DFT results

W on Hf's site in amorphous Hf41Si11N48 (mean over sites) was studied in DFT-r2SCAN (remark: not checked against measurements; a learned potential made the glass; sites were chosen for an easy hop of the host's atom), where its impurity–vacancy binding energy with a neighboring V_Hf (positive values mean attraction) equals -0.38 eV.
Within PBE0-D3(BJ)//ωB97X-D3(BJ), the reactant complex of the gas-phase ligand exchange SiH3N(CH3)2 + Zn(C2H5)2 → SiH3CH2CH3 + Zn(N(CH3)2)(C2H5) (spin singlet) (remark: not checked against measurements) is found to have a ΔH_298 with respect to the isolated reactants of -27.8 kJ/mol.
Within LAK on r²SCAN geometries, a Zn atom (bonded to 4 O; 3.53 Å from the defect) at an O vacancy (charge +2; the missing O was bonded to 1 In, 1 Ga and 1 Zn; nearest metals In at 2.3 Å, Zn at 2.4 Å, Ga at 2.7 Å, Zn at 2.9 Å and Zn at 3.5 Å) in low-density amorphous InGaZnO4 (4.75 g/cm³) (remark: such values missed their lab check; a learned potential made the glass; includes a lasting rearrangement of the glass) is found to have a ⁶⁷Zn NMR quadrupolar coupling parameter C_Q of -23.5 MHz.
Within DFT-PBEsol, interstitial O in a stack of amorphous Al2O3 between TiN(001) electrodes (2.5 Å inside the electrode from interface 1, 8.6×10¹³ per cm²) (remark: one site in one model; the defect moves or rebonds away from this site; includes a wider rearrangement of the stack; only its sign was checked against measurements) is found to have a ΔΦ_e, positive for increasing effective work function of -0.08 eV.
Within transition-state theory on rev-vdW-DF2//r²SCAN+rVV10, the reaction Sb (second layer) + Si (top layer) → Sb (top layer) + Si (second layer) (direct exchange between the top two layers; the two bonded atoms swap places directly, with no adatom or vacancy to help) on clean Si(001)-2×1, strained by −3.0% in its plane (2.22 nm² cell) (remark: not checked against measurements) is found to have a common logarithm of the reaction rate constant over the barrier (s⁻¹) at T = 400 °C of 10.6, a common logarithm of the reaction rate constant over the barrier (s⁻¹) at T = 600 °C of 11.2, a common logarithm of the reaction rate constant over the barrier (s⁻¹) at T = 800 °C of 11.6 and a common logarithm of the reaction rate constant over the barrier (s⁻¹) at T = 1000 °C of 11.8.
Within DFT-PBEsol, an antimony-for-gallium substitution in ZB GaAs (defect charge of +2) (remark: from a small supercell, whose images affect the defect strongly) is found to have an isotropic on-site force constant of Sb of 10.7 eV/Å².
Within r²SCAN ΔSCF, a vacancy–fluorine defect pair (V_O–F_O) in ordered Hf0.5Zr0.5O2 (Pc) (polar orthorhombic phase, Hf and Zr in alternate (001) planes, charge -3, on the O site with 2 Hf at 2.04 to 2.13 Å and 1 Zr at 2.17 Å and the O site with 2 Zr at 2.04 to 2.16 Å and 1 Hf at 2.13 Å, atom: O with 2 Hf at 2.06 to 2.17 Å and 2 Zr at 2.16 to 2.77 Å, 5.4 Å from the defect) (remark: such values missed their lab check) is found to have an O 1s core-level shift relative to the same site in the perfect crystal of -0.86 eV, an O 1s XPS chemical shift vs. the mean of all oxygen sites in the defect-free crystal of -0.65 eV, an initial-state contribution to the O 1s core-level shift relative to the same site in the perfect crystal of -0.80 eV and a ΔE_B(O 1s) due to final-state effects (vs. the same site in the pristine host) of -0.06 eV.
ZrO2 in the tetragonal P42/nmc structure with Al replacing 6.25% of the cations, charge-balanced by vacancies on 1.56% of the O sites (in-plane lattice fixed to the polar phase's (111) plane at -3% biaxial strain, most stable orientation of this phase, one Zr30Al2O63 special quasirandom structure) was studied in r²SCAN+rVV10 (remark: the tetragonal cell is distorted, and is tetragonal only on average), where its mean Born effective charge on Al atoms equals 3.32 e, its mean Born effective charge on Zr atoms equals 5.31 e and its mean Born effective charge on O atoms equals -2.63 e.